formula; symmetry; functional; remark; mixing energy relative to V and Cr in the Im-3m structure [meV per atom]
VCr; Pm-3m; WC; doubtful: it includes the strain energy of another functional's geometry; -81.95
V3Cr; Fm-3m; RPA@r2SCAN; -; -47.81